DFT results

[hybrid DFT (HSE06)] NaO2Cl (C2/c), (100) surface, 5.8 Å film: calculated VBM–CBM gap = 4.93 eV
[DFT-PBEsol] tetragonal Ag4 Ba1 Sb2 (P4_2/mnm) (remark: without LO-TO splitting): highest phonon wavenumber at q = 0 (without LO–TO splitting) = 152 cm^-1
[hybrid DFT (HSE06)] tetragonal Mo5 Nb1 W2 (I4/mmm), neutral W-on-Nb antisite (W_Nb), 32-atom host supercell: D(E) averaged from about 0.4 eV below to about 0.4 eV above EF = 0.385 states/eV per atom
[PET-MAD-S 1.6 (machine-learned potential)] rhombohedral Ga4 Ir1 Rh2 Sr1 (R-3m): atomic volume = 17.7 Å^3/atom
[DFT-PBEsol] TiAu4 (I4/m), Al substituting for Au, 25% Al (remark: doubtful: the average over energy may be far from the value at the Fermi level itself, and can even change the other way): D(E) averaged from about 0.4 eV below to about 0.4 eV above EF = 0.625 states/eV per atom
[hybrid DFT (HSE06)] Mo2GaC MAX phase (P6_3/mmc), As substituting for Ga (As_Ga), 1 out of 8: D(E) averaged from about 0.4 eV below to about 0.4 eV above EF = 0.393 states/eV per atom
[DFT (r2SCAN)] monoclinic ordered Zr0.25Ti0.75Ge0.75Si1.25 (P2), Ga substituting for Ge (Ga_Ge) (next to 2 Ge, 7 Si, 3 Ti and 2 Zr), 1 out of 9: lattice parameter a = 4.942 Å, unit-cell parameter b = 8.514 Å, lattice constant c = 5.026 Å, mean dopant–neighbour distance over the 14 closest atoms = 2.922 Å, ΔV_atom/V_atom = 0.129 %
[DFT (LDA)] MnIr2Ni6 (P-1), (001) surface, 10.8 Å film (remark: not the ground state): work function = 4.75 eV
[TM] SrIr2As2 (I4/mmm), (100) surface, 8.1 Å film: work function = 3.81 eV
[DFT (r2SCAN)] tetragonal As2 Cu1 Dy1 (P4/nmm): net spin moment = 1.22 μB/atom
[DFT (r2SCAN)] tetragonal Al1 V2 (I4/mmm): lattice parameter a = 3.109 Å, lattice constant c = 8.703 Å
[HSE03] rhombohedral Cu2 Ga4 Ni1 Sr1 (R-3m), (10-10)-oriented surface, 5.9 Å thin film: work function = 3.94 eV